Calculated properties

Q: What does r²SCAN give for SSeZr (P3m1, trigonal) (carriers: electrons, per-atom: 0.1)?
A: The r2SCAN superconducting transition temperature at a doping of 0.1 electrons per atom is 0.9 K, the T_c (anisotropic, r2SCAN, 0.1 e⁻/atom doping) is 1.0 K, the electron-phonon coupling strength calculated with r2SCAN for 0.1 added electrons per atom is 0.42 and the ω_log (r2SCAN, electron doping of 0.1 e/atom) is 15.6 meV.